Computed values

TaF5 adsorbed on bare Si(100), with buckled dimers (p(2×2)), coverage 0.85 per nm², intact
functional: r2SCAN+rVV10
remark: partly dissociated, with a bond stretched by over 18%
adsorption-induced deformation energy of the surface: 0.29 eV
adsorbate contribution to the deformation energy: 2.60 eV
interaction energy (E_int) of the distorted fragments, adsorbate and surface: -4.69 eV
non-local dispersion part of the adsorption energy: -0.25 eV
change in zero-point energy upon adsorption: 0.01 eV
largest harmonic wavenumber of the adsorbed species: 728 1/cm

CO2 adsorbed on bare α-Al2O3(0001), coverage 0.73 per nm², intact
functional: r2SCAN+rVV10
adsorption-induced deformation energy of the surface: 1.94 eV
adsorbate contribution to the deformation energy: 2.47 eV
interaction energy (E_int) of the distorted fragments, adsorbate and surface: -5.97 eV
non-local dispersion part of the adsorption energy: -0.20 eV
change in zero-point energy upon adsorption: 0.08 eV
largest harmonic wavenumber of the adsorbed species: 1717 1/cm

benzotriazole adsorbed on amorphous SiO2 with 2.1 OSiMe3 and 2.1 OH per nm², coverage 0.69 per nm², intact
functional: r2SCAN+rVV10
remark: distant slab atoms move, so it may depend on the cell's size; one small patch, and a learned potential made the glass; the surface is metastable, as it has a lower form
adsorption-induced deformation energy of the surface: 0.11 eV
adsorbate contribution to the deformation energy: 0.01 eV
interaction energy (E_int) of the distorted fragments, adsorbate and surface: -1.01 eV
non-local dispersion part of the adsorption energy: -0.49 eV

hexafluoroacetylacetone (enol) adsorbed on bare monoclinic HfO2(-111), coverage 0.76 per nm², intact
functional: r2SCAN+rVV10
remark: at best metastable, as a reacted form is lower in r2SCAN+rVV10
adsorption-induced deformation energy of the surface: 1.76 eV
adsorbate contribution to the deformation energy: 3.13 eV
interaction energy (E_int) of the distorted fragments, adsorbate and surface: -7.45 eV
non-local dispersion part of the adsorption energy: -0.71 eV